Simulation summary

aluminum nitride (AlN), [1-100], [11-20] shear strain component = +4.5% by MEAM (force field) -> E_strained − E_unstrained 3.597 meV/atom, shear component of the stress tensor 2.327 GPa
Pt-Ni-Ti-Al compound Pt2Ni3TiAl6 in Amm2, #38, +1.5% [100] uniaxial strain by DFT-PBEsol -> E_strained − E_unstrained 1.216 meV/atom, uniaxial stress σ (positive in tension) 1.782 GPa
lead cadmium tin sulfide Pb2CdSnS4 in P4mm, #99, (001) biaxial strain, ε_∥ = +1.5%, ε_⊥ = 0 by DFT-r2SCAN -> E_strained − E_unstrained 4.489 meV/atom, mean in-plane normal stress in the tension-positive convention 1.996 GPa
D019 Fe3Ga, +2% [0001] uniaxial strain by DFT-PBEsol -> E_strained − E_unstrained 3.595 meV/atom, uniaxial stress σ (positive in tension) 5.572 GPa
CuAg3Zn2Si2S8 in P1, -2% uniaxial strain along [010] by MACE-MPA-0+D3(BJ) (machine-learned potential) -> E_strained − E_unstrained 1.262 meV/atom, uniaxial stress σ (positive in tension) -1.003 GPa
Ga2AlPAs2 in Imm2, #44, (010) biaxial strain, ε_∥ = -3%, ε_⊥ = 0 by DFT (LDA) -> E_strained − E_unstrained 25.39 meV/atom, mean in-plane normal stress in the tension-positive convention -6.672 GPa
In4GaP3As2 in Imm2, #44, (001) plane strained biaxially by +1% by DFT-PBEsol -> E_strained − E_unstrained 1.336 meV/atom, mean in-plane normal stress in the tension-positive convention 0.861 GPa
La2Pt2SiGe3 in Amm2, #38, +3% [001] uniaxial strain by DFT-r2SCAN (remark: doubtful) -> E_strained − E_unstrained 6.360 meV/atom
ordered Hf0.8Zr0.2S2 in C2/m, #12, [010], [001] shear strain component = +1.5% by PET-OMat-S+D3(BJ) (machine-learned potential) -> E_strained − E_unstrained 0.738 meV/atom, shear component of the stress tensor 0.733 GPa
Pb3ZrTiSnO9 in Cm, #8, (010) plane strained biaxially by -0.5% by PET-OMAD-S (machine-learned potential) -> E_strained − E_unstrained 0.420 meV/atom, mean in-plane normal stress in the tension-positive convention -0.998 GPa
In2B2Al3As7 in R3m, #160, (0001) plane strained biaxially by -3% by DFT-r2SCAN -> E_strained − E_unstrained 19.96 meV/atom, mean in-plane normal stress in the tension-positive convention -5.060 GPa
Pd-Au-Ag-Sn compound Pd2AuAgSn4 in P-3m1, #164, +1.5% [0001] uniaxial strain by HSE12 (remark: doubtful) -> E_strained − E_unstrained 1.745 meV/atom
B11 TiAu in P4/nmm, #129, (110) plane strained biaxially by -1.5% by PET-OMAD-S (machine-learned potential) -> E_strained − E_unstrained 7.404 meV/atom, mean in-plane normal stress in the tension-positive convention -5.029 GPa
L10 NbIr, +2% [001] uniaxial strain by DFT-HSE06 (remark: doubtful) -> E_strained − E_unstrained 7.662 meV/atom
Zr-Al compound Zr2Al3 in Fdd2, #43, (001) biaxial strain, ε_∥ = -3%, ε_⊥ = 0 by EAM (force field) (remark: doubtful: it relaxed to a cell whose proportions differ from the given one's by over 8%) -> E_strained − E_unstrained 21.99 meV/atom, mean in-plane normal stress in the tension-positive convention -6.287 GPa
C7H5NS5 in P-1, #2, -0.5% [100] uniaxial strain by r2SCAN+D3(BJ) -> E_strained − E_unstrained 0.048 meV/atom, uniaxial stress σ (positive in tension) -0.264 GPa
Ti-Mn-Fe compound TiMnFe4 in F-43m, #216, [001], [110] shear strain component = +3.38% by SevenNet-0 (machine-learned potential) -> E_strained − E_unstrained 2.905 meV/atom, shear component of the stress tensor 2.230 GPa
triuranium silicide (U3Si) in I4/mcm, #140, (100) plane strained biaxially by +0.8% by PET-OMat-S (machine-learned potential) -> E_strained − E_unstrained 2.160 meV/atom, mean in-plane normal stress in the tension-positive convention 2.195 GPa
Zr-Mn-Ir compound ZrMnIr in Imma, #74, (001) plane strained biaxially by +0.75% by MACE-MPA-0 (machine-learned potential) -> E_strained − E_unstrained 1.485 meV/atom, mean in-plane normal stress in the tension-positive convention 1.956 GPa
Ta-Cr-Fe-Ru compound Ta2CrFeRu2 in C2/m, #12, +1.5% [100] uniaxial strain by MACE-MPA-0 (machine-learned potential) -> E_strained − E_unstrained 2.118 meV/atom, uniaxial stress σ (positive in tension) 3.091 GPa
La-Ni-Zn-Ga compound La2Ni4ZnGa3 in P-4m2, #115, +2.4% [110] uniaxial strain by DFT-PBEsol (remark: doubtful) -> E_strained − E_unstrained 0.101 meV/atom
Mn6BGe2 in P-62m, #189, +0.5% [11-20] uniaxial strain by SevenNet-l3i5 (machine-learned potential) (remark: doubtful: it relaxed to a cell whose proportions differ from the given one's by over 8%) -> E_strained − E_unstrained 0.091 meV/atom, uniaxial stress σ (positive in tension) 0.539 GPa
Ga7P4Sb3 in R3m, -0.75% biaxial strain in the (11-20) plane by PET-OMat-S (machine-learned potential) -> E_strained − E_unstrained 1.080 meV/atom, mean in-plane normal stress in the tension-positive convention -0.941 GPa
X2-yttrium orthosilicate, (010) plane strained biaxially by +1.5% by PET-MAD-S 1.6 (machine-learned potential) -> E_strained − E_unstrained 4.707 meV/atom, mean in-plane normal stress in the tension-positive convention 3.615 GPa
barium indium telluride Ba2InTe4 in P2_1/m, #11, (001) biaxial strain, ε_∥ = +3%, ε_⊥ = 0 by PET-OMAD-S (machine-learned potential) -> E_strained − E_unstrained 11.86 meV/atom, mean in-plane normal stress in the tension-positive convention 1.622 GPa
Mo-Ru-Ir-Pt compound Mo3RuIrPt in Amm2, #38, +2.4% [001] uniaxial strain by PET-OMat-S (machine-learned potential) -> E_strained − E_unstrained 6.467 meV/atom, uniaxial stress σ (positive in tension) 5.748 GPa
cobalt silicide Co3Si in P6_3/mmc, #194, -3% [1-100] uniaxial strain by MACE-MPA-0 (machine-learned potential) -> E_strained − E_unstrained 6.127 meV/atom, uniaxial stress σ (positive in tension) -5.981 GPa
KGaGeO4 in I-4, #82, -3% [110] uniaxial strain by CHGNet 0.3.0 (machine-learned potential) -> E_strained − E_unstrained 2.100 meV/atom, uniaxial stress σ (positive in tension) -1.242 GPa
Sn2Ge2Si3 in R3m, +0.8% biaxial strain in the (0001) plane by GFN1-xTB (tight binding) -> E_strained − E_unstrained 1.021 meV/atom, mean in-plane normal stress in the tension-positive convention 0.803 GPa
antifluorite dimagnesium carbide, +1% [111] uniaxial strain by PBEsol+D3(BJ) -> E_strained − E_unstrained 0.595 meV/atom, uniaxial stress σ (positive in tension) 1.540 GPa
Fe-Pt-Ni compound FePt6Ni in P4/mmm, #123, (001) plane strained biaxially by +2% by EAM (force field) -> E_strained − E_unstrained 8.187 meV/atom, mean in-plane normal stress in the tension-positive convention 4.538 GPa
ordered MoS0.5Se1.5 in P3m1, #156, (0001) plane strained biaxially by +1.5% by GFN1-xTB (tight binding) (remark: doubtful: it relaxed to a cell whose proportions differ from the given one's by over 8%) -> E_strained − E_unstrained 4.240 meV/atom, mean in-plane normal stress in the tension-positive convention 2.285 GPa